Computed values

DFT-r2SCAN gives cubic ordered AlSb0.75As0.25 (space group #215) a Fröhlich polaron binding energy Ep (hole) of 7 meV and a Fröhlich polaron binding energy Ep (electron) of 5 meV.

DFT-r2SCAN predicts that trigonal Mg2O8P2Sr (space group #147) has a Fröhlich polaron binding energy Ep (hole) of 671 meV and a Fröhlich polaron binding energy Ep (electron) of 173 meV.

DFT-r2SCAN gives chalcopyrite AgAlS2 a Fröhlich polaron binding energy Ep (hole) of 57 meV and a Fröhlich polaron binding energy Ep (electron) of 23 meV.

DFT-r2SCAN predicts that orthorhombic Sc2Se2Te (space group #71) has a Fröhlich polaron binding energy Ep (hole) of 19 meV and a Fröhlich polaron binding energy Ep (electron) of 27 meV.

DFT-r2SCAN predicts that skutterudite IrSb3 has a Fröhlich polaron binding energy Ep (hole) of 1 meV and a Fröhlich polaron binding energy Ep (electron) of 2 meV.

DFT-r2SCAN gives cubic ordered Ga0.75Al0.25N (space group #215) a Fröhlich polaron binding energy Ep (hole) of 112 meV and a Fröhlich polaron binding energy Ep (electron) of 47 meV.

DFT-r2SCAN gives orthorhombic F3Y a Fröhlich polaron binding energy Ep (hole) of 840 meV and a Fröhlich polaron binding energy Ep (electron) of 494 meV.

DFT-r2SCAN predicts that pyrochlore O7Sc2Si2 has a Fröhlich polaron binding energy Ep (hole) of 330 meV and a Fröhlich polaron binding energy Ep (electron) of 484 meV.